Computed values

| Compound | Symmetry | Case | Theory | Remark | Result | measured |
|---|---|---|---|---|---|---|
| Bi₄P₂Se₃ | P-3m1 | - | MACE-MPA-0+D3(BJ) (machine-learned potential) | - | C44 20.41 GPa; VRH Poisson's ratio 0.345 | - |
| LaLuCu₂O₅ | Cm | under uniaxial strain of +3.6% in the [010] direction | MACE-MPA-0 (machine-learned potential) | - | mean atomic volume 13 Å^3/atom | - |
| ZrRhAl₅ | P4/mmm | -0.8% biaxial strain parallel to (100) | DFT (PBEsol) | - | mean atomic volume 17 Å^3/atom | - |
| U₂RuGa₈ | P4/mmm | under uniaxial strain of +2.4% in the [001] direction | PBEsol+SOC | not the ground state; doubtful | mean density of states in a window of roughly ±0.4 eV centred on EF 1.173 states/eV per atom; highest spin moment of any atom 1.080 Bohr magnetons; maximum magnitude of the site-projected orbital moment 1.248 Bohr magnetons | - |
| Ga2InPAs2 | P3m1 | -3% biaxial strain in the (0001) plane | hybrid DFT (HSE06) | - | calculated E_gap 1.0 eV | - |
| TiRuCu | I4mm | - | MACE-MPA-0 (machine-learned potential) | - | minimum optical phonon frequency ω_min at the Γ point (imaginary modes negative) 138.0 cm-1 | - |
| MgHfPtZn | P4₂/mmc | - | DFT (PBEsol) | - | E_f -0.6 eV atom⁻¹ | - |
| In₂Ge₂O₇ | P4₃2₁2 | - | DFT (r2SCAN) | - | calculated minimum direct band gap 2.568 eV | In2Ge2O7 (C2/m): band gap = 4.43 eV |
| Li₂SnGeS₄ | Cm | -1.5% biaxial strain parallel to (100) | hybrid DFT (HSE06) | - | average electron effective mass 0.45 m0 | - |
| Co₂NiPd | P4/nmm | lattice parameters set to Co₂PtPd values | DFT (LDA) | - | net magnetization 1.1 μ_B/atom | - |
| pyrite LiO₂ | - | P = 10 GPa | DFT (r2SCAN) | - | mean density of states in a window of roughly ±0.4 eV centred on EF 1.083 states/eV per atom | - |
| Ta₂CoIrGe₂ | Pmc2₁ | +2.4% biaxial strain parallel to (100) | DFT (PBEsol) | doubtful: the average over energy may be far from the value at the Fermi level itself, and can even change the other way | mean density of states in a window of roughly ±0.4 eV centred on EF 0.442 states/eV per atom | - |
| LaIBr | P2₁/m | - | rVV10 | - | E_f -1.9 eV atom⁻¹ | - |
| CsOsF₆ | R-3m | under uniaxial strain of +1% in the [1-100] direction | TPSS | - | highest spin moment of any atom 1.408 Bohr magnetons | - |
| La₂Rh₄FeSb₃ | P-4m2 | - | DFT (r2SCAN) | - | calculated density 8.864 g cm⁻³; mean nearest-neighbour distance 2.744 Å; unit cell dimension a 4.415 Å; length of lattice vector c 10.67 Å; first-shell ⟨d⟩ at the Sb site 2.609 Å | - |
| Sc₂AuGa₃ | P3m1 | - | PET-MAD-S 1.6 (machine-learned potential) | - | minimum optical phonon frequency ω_min at the Γ point (imaginary modes negative) 96.24 cm-1 | - |
| IrAuCu₄ | Pmmm | - | hybrid DFT (HSE06) | - | mean density of states in a window of roughly ±0.2 eV centred on EF 0.360 states/eV per atom | - |
| Ba₂RuCoO₆ | Fm-3m | - | DFT (r2SCAN) | - | net magnetization 0.7 μ_B/atom | - |
| RuCu3Al3 | R3m | - | AM05 | - | calculated E_gap 0.0 eV | - |
| Co₃Ge₂S₂ | R-3m | sheared by +6.75% between the [0001] and [1-100] axes | DFT (LDA) | - | net magnetization 0.1 μ_B/atom | - |
| Ti₃RuRh₂ | P4/mmm | - | DFT (LDA) | - | mean density of states in a window of roughly ±0.2 eV centred on EF 0.998 states/eV per atom | - |
| K2NiH4 | I4/mmm | - | DFT (r2SCAN) | - | E_f -0.2 eV atom⁻¹ | - |
| SiN₂ | Pa-3 | under uniaxial strain of -1.2% in the [001] direction | DFT (PBEsol) | - | energy difference ΔE with respect to the unstrained lattice 2.483 meV/atom; applied uniaxial stress (σ > 0 for tension) -9.004 GPa | - |
| Pb₄Zn₂Se₅Te | P3m1 | - | DFT (PBEsol) | - | hole effective mass mh* harmonically averaged over directions 0.599 m0 | - |